First-principles data

Crystal & Symmetry & Theory & G_VRH [GPa] & Hill-averaged Young's modulus [GPa] & Elastic modulus C11 [GPa] & Elastic modulus C12 [GPa] & Elastic modulus C13 [GPa] & Elastic modulus C33 [GPa] \\
\hline
Mg5S2Se3 & I-4m2 & PET-OMat-S (machine-learned potential) & 16.60 & 44.73 & 76.39 & 28.74 & 42.44 & 60.96 \\